[MACE-MPA-0 (machine-learned potential)] In2Ga2AlAs5 (R3m), R3m order with 14% unlike pairs: volume = 26.0 A^3/atom
[HSE03] CuPt-ordered In2PAs (R3m, rhombohedral), +3% biaxial strain in the (0001) plane, other dimensions held (remark: doubtful: the gap is so narrow that the bands may be crossed or inverted): computed lowest direct band-gap energy E_dir = 0.159 eV